Computed values

formula & space group & functional & mean Bader charge (Fe) [e] & mean Bader charge (Rh) [e] & mean Bader charge (Ga) [e] \\
\hline
Fe1 Ga5 Rh4 & P4/mmm & DFT (r2SCAN) & 0.05 & -0.68 & 0.54 \\